Relaxed structures from a DFT study of In on Si's site near the interface of amorphous SiO2 on amorphous InGaZnO4 (model 2)

They can include metastable forms and reference structures, such as a clean host or a free molecule. Learned potentials proposed many of the starting structures, and made any amorphous part.

A periodic cell (Ga20In21O150Si34Zn20, net moment 1 μB), relaxed in HSE06:
245
Lattice="11 0 0 0 11 0 0 0 26.7144" pbc="T T T"
In 8.385 5.668 0.046
O 6.96 1.41 0.1
In 0.027 9.045 0.115
Zn 9.008 1.147 0.222
O 3.527 9.055 0.172
O 7.216 3.915 0.554
Zn 10.712 3.5 0.65
O 6.787 6.899 0.71
O 6.804 9.451 0.942
Zn 5.884 0.125 0.953
O 9.755 10.558 0.999
Zn 2.676 7.57 1.249
Ga 2.561 10.533 1.172
O 9.789 7.858 1.356
O 4.017 6.293 1.733
O 4.249 0.038 1.835
O 9.482 2.393 1.765
Zn 2.326 2.591 1.779
O 1.464 9.182 1.853
O 0.976 4.083 2.05
O 9.082 5.331 2.057
O 1.648 0.872 2.207
Zn 10.754 6.545 2.332
In 8.523 9.25 2.272
Zn 10.558 0.769 2.454
In 7.908 3.447 2.614
In 5.79 6.688 2.573
O 3.517 3.373 3.006
O 1.531 6.846 2.956
In 2.903 5.303 3.229
O 6.609 2.041 3.4
O 7.497 7.661 3.456
Ga 4.571 10.291 3.518
O 8.935 10.841 3.543
O 6.781 5.105 3.65
Ga 1.636 8.605 3.673
Ga 8.529 6.006 3.807
O 3.53 8.796 3.76
O 6.368 10.217 3.805
In 0.102 3.658 3.871
Zn 4.813 2.422 4.048
O 0.145 1.678 4.241
Zn 1.913 0.859 4.311
Ga 7.378 0.692 4.429
O 9.162 4.096 4.397
O 4.466 6.306 4.442
O 10.107 6.719 4.417
O 3.875 0.652 4.546
O 0.916 10.037 4.643
O 1.556 4.704 5.101
Zn 6.9 8.701 5.13
Zn 10.082 0.131 5.16
Ga 5.756 5.191 5.335
Ga 3.721 7.753 5.476
O 4.582 3.703 5.6
O 1.787 7.813 5.567
O 8.625 1.393 5.653
O 5.036 9.047 5.985
Ga 2.784 3.669 6.125
In 0.248 6.388 6.146
O 8.342 9.591 6.084
O 2.314 1.879 6.231
O 6.637 6.78 6.159
O 6.174 1.007 6.29
In 9.012 3.309 6.411
O 7.044 4.281 6.433
Ga 1.097 9.54 6.486
In 4.343 0.076 6.554
O -0.001 0.037 6.938
O 9.532 5.396 7.135
O 3.946 6.741 7.071
Zn 7.872 0.455 7.292
Zn 6.148 2.741 7.307
O 2.7 9.926 7.284
Ga 0.872 1.579 7.387
O 10.859 3.108 7.402
Ga 7.718 5.855 7.355
Zn 5.535 7.801 7.523
O 10.88 8.383 7.474
Ga 9.062 8.878 7.569
O 2.815 4.154 7.881
O 8.039 2.35 8.127
O 1.061 6.162 8.216
Ga 2.948 5.968 8.371
O 8.169 7.489 8.393
O 4.388 0.673 8.622
Zn 10.964 4.578 8.696
O 8.411 10.192 8.755
Zn 3.337 2.572 8.898
O 1.651 1.54 9.051
O 5.403 3.099 9.056
O 7.123 5.347 9.091
O 5.4 8.844 9.058
In 3.492 9.786 9.212
Ga 0.645 7.888 9.277
O 2.555 7.827 9.623
Ga 8.589 2.759 9.805
Ga 5.595 4.706 9.935
O 4.067 5.756 9.859
Ga 8.671 6.235 9.858
Zn 9.911 10.63 9.966
O 9.952 1.572 10.12
O 0.575 9.65 10.077
O 9.441 4.452 10.159
O 10.269 7.171 10.244
In 7.102 9.012 10.184
In 5.213 1.362 10.48
Ga 0.674 2.089 10.476
O 1.014 3.91 10.787
O 3.672 2.736 10.893
O 7.367 2.157 11.088
O 3.478 10.697 11.094
Ga 3.574 7.151 11.158
O 7.816 7.192 11.206
O 6.126 10.622 11.286
O 8.781 9.794 11.446
Ga 2.692 4.033 11.658
O 5.867 4.784 11.77
O 5.218 7.833 11.812
In 1.553 10.228 11.857
O 0.869 1.194 12.026
Zn 10.573 4.67 11.991
In 7.726 0.435 12.348
O 2.873 5.811 12.262
In 9.571 7.985 12.285
O 2.682 8.443 12.4
In 4.529 9.65 12.596
Zn 6.801 3.362 12.651
O 10.73 6.357 12.842
In 6.566 6.457 12.783
Zn 1.347 7.245 13.283
O 6.168 1.704 13.354
O 2.463 3.599 13.43
O 0.199 9.106 13.359
O 10.275 3.22 13.469
O 8 4.536 13.606
O 8.03 7.561 13.842
In 1.09 2.035 13.909
O 1.952 10.928 13.975
O 8.256 10.878 14.165
In 3.296 5.258 14.311
O 5.18 10.492 14.275
O 5.101 6.419 14.445
Si 9.127 3.777 14.5
Si 5.444 1.021 14.648
Si 0.811 10.001 14.612
O 4.067 1.842 14.916
O 10.683 0.029 15.154
O 2.033 6.668 15.162
O 8.404 2.604 15.367
Si 8.024 7.847 15.441
Si 9.142 10.569 15.431
O 9.876 4.655 15.631
O 1.667 2.619 15.772
Si 5.124 7.419 15.765
O 6.492 8.238 15.827
O 3.846 8.401 15.796
O 9.103 8.989 15.768
O 1.288 9.067 15.822
O 6.275 1.253 16.025
Si 3.222 2.599 16.041
O 3.905 4.172 16.143
Si 2.336 7.912 16.188
O 8.373 6.587 16.362
Si 7.746 1.675 16.52
O 8.66 0.37 16.736
Si 9.498 5.563 16.894
O 4.892 6.442 17.031
Si 4.724 4.9 17.412
O 3.513 2.047 17.517
O 6.187 4.295 17.594
O 10.782 6.132 17.626
O 2.241 7.651 17.775
O 7.736 2.352 17.987
O 1.168 0.852 18.154
O 8.74 4.771 18.176
Si 7.44 3.835 18.506
Si 2.438 1.761 18.666
O 3.873 4.756 18.747
O 10.544 9.779 18.768
Si 0.189 0.186 19.244
O 1.738 3.065 19.284
Si 2.308 7.992 19.352
In 10.392 5.904 19.604
O 3.073 9.382 19.616
O 3.344 0.991 19.768
O 10.009 1.057 19.948
O 9.328 7.56 19.965
O 7.17 3.926 20.087
O 3.151 6.871 20.108
O 0.826 7.958 20.065
Si 10.351 8.771 20.051
Si 3.78 5.415 20.231
Si 2.769 10.689 20.517
O 1.165 10.851 20.524
Si 1.5 3.666 20.769
O 0.182 4.558 20.786
O 5.244 5.525 20.858
O 2.838 4.499 21.146
O 7.297 8.712 21.272
O 9.948 9.771 21.296
Si 9.551 0.381 21.369
Si 6.429 4.574 21.385
O 7.942 0.357 21.563
O 1.417 2.441 21.816
O 3.303 10.605 22.007
O 7.421 5.493 22.221
O 5.788 3.373 22.266
Si 7.343 10.016 22.277
O 10.218 1.21 22.586
O 5.773 10.071 22.563
Si 0.534 2.008 23.083
Si 4.431 10.719 23.135
O 9.655 5.099 23.371
O 8.818 7.481 23.363
O 4.81 1.232 23.516
Si 8.292 5.956 23.501
Si 5.268 2.763 23.651
O 8.165 9.923 23.672
O 0.278 3.307 23.993
O 1.365 1.077 24.114
O 3.935 3.502 24.241
O 1.042 5.794 24.327
Si 10.787 4.765 24.434
Si 8.983 8.714 24.389
O 3.873 9.931 24.417
O 6.45 2.924 24.761
O 7.568 5.702 24.892
O 3.208 7.341 24.851
O 10.45 9.078 24.868
Si 2.072 6.331 25.449
Si 3.998 8.659 25.402
O 5.587 8.339 25.479
Si 1.198 1.252 25.715
Si 3.462 3.539 25.78
O 8.184 8.312 25.764
O 10.213 4.78 25.977
O 2.808 4.979 26.071
O 10.784 1.833 26.217
O 2.35 2.391 26.258
Si 6.353 2.881 26.38
O 1.54 10.819 26.359
Si 6.78 8.259 26.537
O 1.296 7.119 26.622
O 4.751 3.108 26.702

A periodic cell (Ga20In21O150Si34Zn20, net moment 1 μB), relaxed in HSE06:
245
Lattice="11 0 0 0 11 0 0 0 26.7144" pbc="T T T"
In 8.395 5.597 0.025
O 6.945 1.372 0.077
In 0.064 9.027 0.109
O 3.57 9.115 0.059
Zn 8.995 1.127 0.228
O 7.22 3.868 0.531
Zn 10.715 3.488 0.658
O 6.865 6.87 0.715
Zn 5.887 0.063 0.918
O 6.843 9.414 0.916
O 9.776 10.544 0.992
Zn 2.756 7.607 1.203
Ga 2.587 10.543 1.16
O 9.842 7.854 1.365
O 4.058 6.312 1.709
O 4.27 0.014 1.834
O 9.479 2.375 1.76
Zn 2.336 2.593 1.783
O 1.535 9.163 1.831
O 9.097 5.305 2.045
O 0.977 4.082 2.053
O 1.665 0.867 2.207
Zn 10.789 6.508 2.315
In 8.558 9.232 2.268
Zn 10.568 0.764 2.451
In 7.913 3.432 2.614
In 5.828 6.685 2.566
O 1.558 6.839 2.946
O 3.542 3.387 2.986
In 2.932 5.315 3.21
O 6.614 2.035 3.405
O 7.527 7.653 3.455
Ga 4.585 10.288 3.529
O 8.948 10.834 3.535
O 6.798 5.098 3.646
Ga 1.658 8.591 3.66
Ga 8.553 5.989 3.797
O 3.548 8.79 3.764
O 6.381 10.206 3.806
In 0.119 3.659 3.885
Zn 4.818 2.422 4.049
O 0.153 1.673 4.235
Zn 1.918 0.846 4.31
Ga 7.391 0.682 4.42
O 9.17 4.082 4.395
O 4.485 6.307 4.429
O 10.135 6.691 4.404
O 3.882 0.652 4.545
O 0.925 10.023 4.625
O 1.567 4.702 5.105
Zn 6.91 8.692 5.133
Zn 10.086 0.126 5.158
Ga 5.765 5.189 5.332
Ga 3.732 7.75 5.473
O 4.585 3.704 5.596
O 1.796 7.808 5.566
O 8.626 1.385 5.652
O 5.043 9.048 5.987
Ga 2.791 3.668 6.128
In 0.258 6.38 6.149
O 8.355 9.585 6.078
O 2.318 1.878 6.233
O 6.64 6.78 6.157
O 6.172 1.01 6.303
In 9.01 3.305 6.411
O 7.044 4.279 6.435
Ga 1.103 9.53 6.474
In 4.345 0.078 6.561
O 0.01 0.033 6.924
O 9.532 5.395 7.134
O 3.951 6.731 7.063
Zn 7.867 0.454 7.292
Zn 6.144 2.744 7.32
O 2.701 9.928 7.28
Ga 0.873 1.577 7.386
O 10.857 3.106 7.405
Ga 7.719 5.855 7.357
Zn 5.532 7.801 7.527
O 10.884 8.382 7.474
Ga 9.063 8.874 7.571
O 2.819 4.152 7.884
O 8.035 2.352 8.125
O 1.06 6.157 8.219
Ga 2.948 5.969 8.367
O 8.16 7.492 8.395
O 4.376 0.684 8.631
Zn 10.96 4.576 8.707
O 8.407 10.19 8.752
Zn 3.328 2.571 8.907
O 1.639 1.538 9.057
O 5.398 3.103 9.072
O 7.121 5.347 9.092
O 5.388 8.853 9.055
In 3.478 9.797 9.215
Ga 0.637 7.892 9.281
O 2.547 7.834 9.617
Ga 8.579 2.768 9.803
O 4.074 5.775 9.85
Ga 5.592 4.715 9.945
Ga 8.661 6.239 9.867
Zn 9.903 10.625 9.968
O 9.933 1.568 10.12
O 0.57 9.655 10.086
O 9.429 4.455 10.169
O 10.254 7.184 10.242
In 7.09 9.011 10.182
In 5.199 1.374 10.495
Ga 0.654 2.083 10.478
O 0.981 3.905 10.793
O 3.65 2.742 10.905
O 7.362 2.175 11.09
O 3.457 10.708 11.097
Ga 3.56 7.155 11.15
O 7.798 7.192 11.215
O 6.115 10.626 11.28
O 8.767 9.794 11.447
Ga 2.654 4.025 11.671
O 5.866 4.79 11.778
O 5.204 7.839 11.806
In 1.537 10.238 11.874
O 0.828 1.199 12.039
Zn 10.549 4.658 12.021
O 2.857 5.809 12.243
In 7.724 0.448 12.329
In 9.54 7.985 12.298
O 2.663 8.444 12.396
In 4.517 9.653 12.583
Zn 6.807 3.374 12.67
O 10.705 6.361 12.837
In 6.536 6.465 12.804
O 6.149 1.702 13.322
Zn 1.307 7.274 13.278
O 2.368 3.632 13.442
O 0.178 9.104 13.381
O 10.223 3.254 13.541
O 7.95 4.558 13.675
In 1.02 2.039 13.926
O 7.998 7.561 13.861
O 1.927 10.927 13.986
O 8.234 10.917 14.157
In 3.232 5.296 14.297
O 5.09 10.521 14.274
O 5.027 6.471 14.445
Si 5.406 1.047 14.618
Si 9.093 3.837 14.589
Si 0.787 10.007 14.632
O 4.066 1.94 14.861
O 10.654 0.046 15.149
O 1.957 6.692 15.155
Si 9.111 10.587 15.423
O 8.379 2.673 15.484
Si 7.968 7.87 15.458
O 9.841 4.768 15.685
O 1.631 2.579 15.782
Si 5.081 7.437 15.79
O 6.43 8.293 15.799
O 9.064 9.007 15.757
O 3.773 8.374 15.919
O 1.24 9.09 15.866
O 6.246 1.238 15.989
Si 3.19 2.633 16.004
O 3.775 4.242 16.138
Si 2.244 7.893 16.231
O 8.278 6.639 16.427
Si 7.691 1.662 16.551
O 8.631 0.373 16.735
Si 9.369 5.586 16.998
O 4.964 6.427 17.043
Si 4.632 4.91 17.413
O 3.569 2.076 17.457
O 5.998 4.121 17.582
O 2.049 7.536 17.796
O 10.53 6.158 17.911
O 1.219 0.876 18.125
O 7.589 2.231 18.061
O 8.527 4.653 18.073
Si 7.273 3.739 18.492
Si 2.556 1.702 18.632
O 3.784 4.874 18.754
O 10.456 9.979 18.896
Si 0.25 0.344 19.289
O 1.914 2.959 19.37
Si 2.067 7.9 19.371
O 3.505 0.814 19.6
O 2.914 9.252 19.555
In 10.063 5.718 19.908
O 10.149 1.287 20.034
O 7.031 3.928 20.07
O 0.564 8.003 20.099
O 2.853 6.796 20.218
Si 10.315 9.058 20.229
Si 3.727 5.458 20.268
O 8.941 8.14 20.404
Si 2.847 10.604 20.429
O 1.272 10.95 20.513
Si 1.644 3.592 20.834
O 5.219 5.667 20.834
O 0.347 4.478 20.853
O 7.757 8.806 20.878
O 2.992 4.408 21.219
Si 6.359 4.644 21.366
Si 9.636 0.649 21.452
O 10.145 10.069 21.494
O 8.032 0.452 21.551
O 1.587 2.368 21.894
O 3.492 10.473 21.869
Si 7.581 9.967 22.085
O 7.429 5.507 22.182
O 5.723 3.476 22.276
O 5.986 9.881 22.278
O 10.202 1.52 22.675
Si 4.688 10.586 22.93
Si 0.644 2.094 23.149
O 5.094 1.108 23.268
O 9.641 4.942 23.39
O 8.914 7.375 23.354
Si 8.316 5.872 23.489
O 8.269 9.814 23.54
Si 5.3 2.667 23.587
O 0.542 3.406 24.074
O 1.347 1.043 24.151
O 3.89 3.212 24.204
O 0.983 5.932 24.3
O 4.132 9.868 24.26
Si 10.834 4.795 24.443
Si 9.055 8.643 24.35
O 6.442 2.877 24.732
O 3.234 7.36 24.777
O 7.569 5.66 24.872
O 10.507 9.024 24.854
Si 4.078 8.649 25.32
Si 2.103 6.355 25.388
O 5.633 8.223 25.48
Si 1.173 1.24 25.743
Si 3.448 3.47 25.728
O 8.222 8.296 25.716
O 2.836 4.95 25.9
O 10.253 4.793 25.985
O 10.754 1.835 26.205
O 2.329 2.372 26.301
Si 6.343 2.845 26.353
O 1.517 10.807 26.38
Si 6.838 8.213 26.52
O 1.379 7.109 26.615
O 4.745 3.102 26.67

A periodic cell (Ga20In21O150Si34Zn20, net moment 1 μB), relaxed in HSE06:
245
Lattice="11 0 0 0 11 0 0 0 26.7144" pbc="T T T"
In 8.385 5.713 0.046
O 6.947 1.439 0.121
In 10.993 9.07 0.066
Zn 9.017 1.178 0.21
O 3.535 9.09 0.157
O 7.24 3.928 0.53
Zn 10.721 3.542 0.641
O 6.755 6.898 0.721
Zn 5.879 0.137 0.949
O 6.8 9.463 0.925
O 9.744 10.578 0.981
Zn 2.676 7.599 1.244
Ga 2.549 10.542 1.161
O 9.772 7.869 1.322
O 3.984 6.288 1.704
O 4.238 0.054 1.823
O 9.503 2.412 1.759
Zn 2.352 2.584 1.756
O 1.453 9.195 1.84
O 0.999 4.087 2.05
O 9.078 5.34 2.051
O 1.637 0.88 2.197
Zn 10.726 6.572 2.333
In 8.508 9.247 2.255
Zn 10.553 0.763 2.444
In 7.897 3.439 2.588
In 5.755 6.667 2.57
O 1.508 6.848 2.942
O 3.537 3.371 2.98
In 2.865 5.284 3.191
O 6.604 2.027 3.383
O 7.476 7.648 3.441
Ga 4.56 10.282 3.494
O 8.927 10.823 3.529
O 6.764 5.083 3.626
Ga 1.63 8.603 3.653
O 3.527 8.78 3.735
In 0.083 3.634 3.841
Ga 8.504 5.993 3.794
O 6.354 10.201 3.782
Zn 4.806 2.405 4.033
O 0.135 1.66 4.242
Zn 1.899 0.844 4.3
Ga 7.362 0.673 4.413
O 9.149 4.073 4.373
O 4.448 6.278 4.41
O 10.079 6.717 4.402
O 3.857 0.637 4.527
O 0.909 10.023 4.632
Zn 10.075 0.1 5.148
O 1.541 4.67 5.086
Zn 6.885 8.684 5.108
Ga 5.735 5.155 5.311
Ga 3.712 7.724 5.453
O 1.782 7.792 5.543
O 8.612 1.346 5.639
O 4.563 3.673 5.597
O 5.028 9.012 5.972
Ga 2.764 3.643 6.131
In 0.243 6.359 6.103
O 6.633 6.728 6.123
O 8.315 9.566 6.086
O 6.16 0.969 6.254
O 2.319 1.841 6.258
In 9.004 3.249 6.379
O 7.041 4.228 6.388
In 4.319 0.051 6.528
Ga 1.084 9.499 6.472
O 10.984 10.988 6.929
O 3.94 6.689 7.03
O 9.537 5.322 7.083
Zn 7.847 0.393 7.277
Zn 6.139 2.702 7.258
Ga 7.725 5.795 7.307
O 2.689 9.887 7.267
Ga 0.866 1.514 7.4
O 10.841 3.029 7.382
O 10.858 8.335 7.438
Zn 5.543 7.735 7.487
Ga 9.037 8.835 7.564
O 2.789 4.128 7.889
O 8.032 2.283 8.115
O 1.034 6.105 8.162
O 8.191 7.399 8.337
Ga 2.935 5.961 8.356
O 4.389 0.609 8.593
Zn 10.921 4.535 8.602
O 8.355 10.12 8.764
Zn 3.305 2.522 8.878
O 5.376 3.068 8.991
O 7.147 5.265 9.046
O 5.397 8.735 9.047
O 1.628 1.472 9.076
Ga 0.626 7.816 9.222
In 3.523 9.697 9.174
O 2.534 7.74 9.55
Ga 8.589 2.691 9.791
O 4.117 5.749 9.808
Ga 8.669 6.18 9.806
Ga 5.612 4.657 9.891
O 0.476 9.567 10.036
Zn 9.815 10.567 9.998
O 9.461 4.386 10.113
O 9.938 1.501 10.176
O 10.282 7.075 10.222
In 7.021 8.958 10.258
In 5.264 1.341 10.391
Ga 0.669 1.983 10.53
O 3.692 2.635 10.857
O 1.031 3.783 10.873
O 7.333 2.131 11.064
Ga 3.637 7.062 11.135
O 3.438 10.549 11.055
O 7.826 7.126 11.162
O 6.067 10.618 11.263
O 8.7 9.72 11.485
Ga 2.724 3.891 11.68
O 5.872 4.745 11.721
In 1.524 10.09 11.748
Zn 10.553 4.645 11.895
O 5.234 7.84 11.861
O 0.896 1.08 12.102
In 9.605 7.929 12.234
O 2.955 5.665 12.251
O 2.648 8.244 12.287
In 7.612 0.378 12.383
Zn 6.843 3.357 12.619
In 6.627 6.41 12.746
In 4.349 9.615 12.721
O 10.727 6.284 12.818
Zn 1.403 7.035 13.187
O 0.247 9.034 13.297
O 6.186 1.77 13.439
O 10.262 3.315 13.503
O 2.574 3.422 13.454
O 8.018 4.647 13.503
O 8.094 7.57 13.801
O 2.364 10.476 13.802
O 8.83 0.492 13.922
In 0.952 2.077 13.893
O 5.518 10.432 14.16
In 3.428 5.092 14.276
O 5.23 6.246 14.409
Si 9.119 3.958 14.489
Si 1.068 9.835 14.483
Si 5.579 0.946 14.702
O 0.092 0.034 15.011
O 4.135 1.554 15.121
O 2.14 6.496 15.11
Si 9.463 10.835 15.206
O 8.293 2.907 15.411
Si 8.117 8.001 15.361
O 9.054 9.301 15.465
O 9.874 4.875 15.587
O 3.962 8.263 15.628
O 1.656 2.469 15.73
Si 5.244 7.277 15.693
O 6.551 8.181 15.78
O 1.37 8.897 15.757
O 6.519 1.099 16.024
Si 3.193 2.41 16.087
O 3.934 3.975 16.14
Si 2.466 7.772 16.066
O 8.645 6.942 16.43
O 9.087 0.651 16.537
Si 7.922 1.76 16.482
Si 9.53 5.693 16.931
O 4.996 6.285 16.948
Si 4.724 4.761 17.386
O 3.268 1.89 17.599
O 6.113 4.08 17.728
O 10.829 6.137 17.732
O 2.493 7.581 17.672
O 7.891 2.325 17.994
O 8.611 4.878 18.032
O 0.843 0.764 18.362
Si 7.509 3.797 18.504
Si 2.142 1.707 18.731
O 3.761 4.741 18.655
Si 2.688 7.975 19.204
O 9.875 9.882 19.218
O 1.562 3.103 19.268
Si 10.927 0.087 19.532
O 3.213 9.447 19.496
In 10.65 6.217 19.725
O 3.029 1.02 19.901
O 3.547 6.929 20.046
O 7.362 3.838 20.109
O 1.308 7.636 20.073
Si 3.856 5.343 20.154
O 10.071 1.223 20.338
O 9.516 7.6 20.537
O 1.056 10.437 20.519
Si 2.652 10.594 20.524
Si 9.24 9.146 20.572
O 5.339 5.319 20.707
Si 1.425 3.734 20.755
O 0.149 4.668 20.841
O 7.652 9.339 20.901
O 2.791 4.581 21.06
Si 6.532 4.463 21.358
Si 9.473 0.716 21.772
O 1.378 2.525 21.831
O 9.846 10.108 21.793
O 7.854 0.737 21.934
O 3.198 10.497 22.01
O 5.837 3.31 22.249
O 7.417 5.465 22.221
Si 7.282 10.217 22.227
O 5.694 10.082 22.353
O 10.145 1.598 22.932
Si 4.395 10.698 23.057
Si 0.613 2.217 23.204
O 4.766 1.217 23.423
O 9.648 5.043 23.413
O 8.781 7.457 23.364
Si 8.286 5.919 23.508
Si 5.269 2.723 23.624
O 7.901 9.832 23.684
O 1.437 1.18 24.13
O 0.578 3.529 24.124
O 3.944 3.487 24.21
O 0.962 6.043 24.295
Si 8.879 8.723 24.365
O 3.93 9.959 24.4
Si 10.825 4.9 24.473
O 6.437 2.865 24.747
O 3.219 7.397 24.814
O 10.323 9.191 24.838
O 7.553 5.66 24.893
Si 2.061 6.427 25.409
Si 4.013 8.695 25.39
O 5.586 8.331 25.474
Si 1.222 1.298 25.731
Si 3.457 3.589 25.745
O 8.166 8.248 25.771
O 10.253 4.887 26.015
O 2.753 5.022 25.964
O 10.796 1.885 26.195
O 2.383 2.422 26.293
O 1.531 10.845 26.345
Si 6.35 2.906 26.367
Si 6.762 8.252 26.544
O 1.308 7.205 26.604
O 4.757 3.211 26.677

A periodic cell (Ga20In21O150Si34Zn20, net moment 1 μB), relaxed in HSE06:
245
Lattice="11 0 0 0 11 0 0 0 26.7144" pbc="T T T"
In 10.972 9.07 0.046
O 6.939 1.453 0.14
In 8.383 5.729 0.056
Zn 9.01 1.183 0.208
O 3.515 9.078 0.161
O 7.23 3.942 0.543
Zn 10.721 3.541 0.636
O 6.744 6.905 0.721
Zn 5.866 0.139 0.934
O 6.79 9.467 0.915
O 9.732 10.577 0.974
Zn 2.657 7.59 1.242
Ga 2.534 10.533 1.153
O 9.749 7.862 1.303
O 3.974 6.284 1.706
O 4.226 0.05 1.813
O 9.504 2.413 1.76
Zn 2.351 2.578 1.752
O 1.434 9.191 1.84
O 0.999 4.084 2.045
O 9.079 5.343 2.057
O 1.63 0.874 2.193
In 8.495 9.248 2.247
Zn 10.717 6.585 2.329
Zn 10.551 0.758 2.438
In 7.897 3.44 2.589
In 5.748 6.664 2.569
O 1.499 6.846 2.943
O 3.523 3.362 2.993
In 2.858 5.28 3.191
O 6.606 2.031 3.39
O 7.471 7.65 3.439
Ga 4.558 10.28 3.482
O 8.928 10.816 3.529
O 6.763 5.084 3.628
Ga 1.628 8.604 3.65
O 3.526 8.78 3.733
In 0.082 3.631 3.832
Ga 8.501 5.996 3.798
O 6.353 10.201 3.776
Zn 4.808 2.406 4.032
O 0.137 1.659 4.242
Zn 1.902 0.844 4.292
Ga 7.361 0.672 4.414
O 9.151 4.074 4.375
O 4.449 6.275 4.411
O 10.073 6.727 4.405
O 3.859 0.634 4.519
O 0.91 10.022 4.633
Zn 10.083 0.102 5.144
O 1.539 4.668 5.086
Zn 6.886 8.686 5.106
Ga 5.738 5.155 5.313
Ga 3.713 7.724 5.45
O 1.783 7.791 5.542
O 8.617 1.341 5.638
O 4.567 3.672 5.599
O 5.032 9.009 5.972
Ga 2.767 3.642 6.128
In 0.246 6.356 6.097
O 6.641 6.724 6.128
O 8.306 9.563 6.103
O 6.167 0.963 6.247
O 2.328 1.839 6.257
In 9.009 3.243 6.376
O 7.047 4.225 6.391
In 4.321 0.049 6.517
Ga 1.086 9.496 6.471
O 10.987 10.985 6.929
O 3.946 6.689 7.028
O 9.545 5.317 7.083
Zn 7.854 0.382 7.277
Zn 6.147 2.693 7.251
Ga 7.733 5.788 7.312
O 2.693 9.884 7.262
Ga 0.875 1.509 7.396
O 10.846 3.021 7.382
O 10.862 8.333 7.442
Zn 5.551 7.733 7.484
Ga 9.041 8.829 7.575
O 2.794 4.127 7.888
O 8.042 2.273 8.115
O 1.042 6.103 8.157
Ga 2.943 5.96 8.353
O 8.203 7.389 8.35
O 4.404 0.596 8.583
Zn 10.927 4.533 8.589
O 8.363 10.111 8.781
Zn 3.317 2.521 8.874
O 5.383 3.059 8.983
O 1.641 1.47 9.071
O 7.165 5.251 9.054
O 5.414 8.719 9.054
Ga 0.638 7.808 9.22
In 3.54 9.684 9.16
O 2.547 7.733 9.543
Ga 8.601 2.683 9.79
O 4.133 5.745 9.801
Ga 8.686 6.169 9.813
Ga 5.622 4.644 9.887
O 0.485 9.556 10.042
Zn 9.824 10.559 10.011
O 9.481 4.376 10.114
O 9.949 1.495 10.186
O 10.303 7.059 10.228
In 7.033 8.94 10.275
In 5.272 1.319 10.382
Ga 0.682 1.98 10.525
O 3.711 2.626 10.854
O 1.055 3.776 10.881
O 3.471 10.546 11.039
O 7.337 2.121 11.057
Ga 3.67 7.054 11.131
O 7.858 7.112 11.181
O 6.09 10.609 11.275
O 8.717 9.703 11.509
Ga 2.752 3.887 11.68
O 5.875 4.739 11.719
In 1.558 10.085 11.734
Zn 10.587 4.656 11.886
O 5.274 7.833 11.861
O 0.922 1.073 12.092
In 9.643 7.917 12.237
O 2.987 5.66 12.251
O 2.688 8.242 12.273
In 7.638 0.379 12.387
Zn 6.827 3.338 12.605
In 4.384 9.614 12.715
O 10.77 6.281 12.827
In 6.655 6.393 12.753
Zn 1.445 7.042 13.197
O 0.297 9.026 13.298
O 6.207 1.754 13.453
O 10.296 3.341 13.526
O 2.607 3.415 13.452
O 8.022 4.628 13.478
O 8.165 7.502 13.845
O 2.423 10.471 13.776
O 8.925 0.591 13.867
In 0.979 2.075 13.875
O 5.561 10.409 14.171
In 3.457 5.088 14.279
O 5.274 6.229 14.414
Si 9.115 3.953 14.472
Si 1.131 9.833 14.472
Si 5.605 0.925 14.717
O 0.154 0.041 14.983
O 4.162 1.528 15.143
O 2.182 6.511 15.103
Si 9.521 10.896 15.153
O 8.287 2.93 15.419
Si 8.191 8.03 15.368
O 9.043 9.38 15.375
O 9.81 4.922 15.587
O 1.666 2.451 15.716
Si 5.304 7.229 15.724
O 4.04 8.234 15.667
O 1.446 8.909 15.747
O 6.64 8.094 15.84
O 6.565 1.073 16.027
Si 3.2 2.388 16.089
O 3.922 3.958 16.133
Si 2.528 7.772 16.091
O 9.156 0.694 16.496
Si 7.954 1.76 16.481
O 8.894 7.12 16.516
Si 9.402 5.673 16.932
O 5.085 6.207 16.954
Si 4.696 4.714 17.407
O 3.266 1.883 17.602
O 2.489 7.526 17.666
O 6.03 3.934 17.774
O 7.939 2.313 18
O 8.443 4.903 17.963
O 10.722 5.849 17.954
O 0.836 0.778 18.367
Si 7.443 3.739 18.53
Si 2.148 1.7 18.747
O 3.715 4.744 18.651
Si 2.59 7.953 19.245
O 9.848 9.924 19.193
O 1.57 3.107 19.263
Si 10.908 0.118 19.541
O 3.129 9.459 19.48
O 3.037 1.02 19.91
O 3.69 7.006 19.942
O 1.187 7.769 19.933
O 7.351 3.815 20.127
Si 3.825 5.43 20.124
In 10.77 6.43 20.181
O 10.014 1.253 20.321
O 9.256 7.632 20.447
Si 9.138 9.207 20.511
Si 2.616 10.591 20.523
O 1.012 10.558 20.591
Si 1.395 3.766 20.728
O 5.283 5.239 20.723
O 0.027 4.585 20.791
O 7.562 9.479 20.837
O 2.663 4.756 21.006
Si 6.493 4.428 21.374
Si 9.455 0.739 21.765
O 1.414 2.584 21.836
O 9.776 10.115 21.76
O 7.844 0.8 21.992
O 3.166 10.497 22.015
O 7.376 5.435 22.238
Si 7.247 10.28 22.224
O 5.828 3.261 22.265
O 5.667 10.142 22.383
O 10.179 1.591 22.915
Si 4.343 10.713 23.071
Si 0.635 2.229 23.19
O 8.755 7.444 23.348
O 9.636 5.054 23.402
O 4.69 1.227 23.487
Si 8.256 5.907 23.51
Si 5.242 2.718 23.648
O 7.875 9.824 23.66
O 1.457 1.199 24.127
O 0.562 3.53 24.127
O 3.938 3.526 24.226
O 0.94 6.045 24.29
Si 8.852 8.72 24.341
O 3.889 9.949 24.407
Si 10.806 4.897 24.472
O 6.418 2.864 24.765
O 3.202 7.385 24.819
O 10.3 9.181 24.817
O 7.546 5.651 24.906
Si 2.036 6.425 25.41
Si 3.99 8.688 25.39
O 5.564 8.33 25.473
Si 1.22 1.301 25.724
Si 3.444 3.601 25.759
O 8.144 8.249 25.752
O 10.237 4.886 26.014
O 2.717 5.022 25.983
O 10.792 1.885 26.192
O 2.379 2.422 26.301
O 1.516 10.844 26.337
Si 6.337 2.919 26.384
Si 6.746 8.255 26.536
O 1.282 7.208 26.601
O 4.744 3.228 26.696
